Calculated properties

- otherwise Br-saturated Si(001)(2×1), reaction SiH3CH3(g) → SiH2CH3* + H* (dissociative adsorption) at the two atoms of one dimer (bare Si and bare Si), A = 2.36 nm² per surface cell: r²SCAN+rVV10 (remark: not checked against measurements) adsorption energy before reaction (negative if bound) -0.77 eV, reaction energy (from the separated reactants to the product) -2.46 eV